Calculated properties

[HSE06 hybrid DFT] AlSb(BO3)2 (R-3): theoretical Eg = 4.84 eV
[HSE06+D3] GeIBr (P-3m1, No. 164): theoretical Eg = 2.80 eV